Simulation summary

Formula & Symmetry & Functional & Refractive index for 589 nm light polarised normal to the c axis & Refractive index along the c axis at 589 nm \\
\hline
tetragonal CH3LaO7S & P43, tetragonal & r²SCAN+rVV10 shifted to the HSE06 gap & 1.68 & 1.65 \\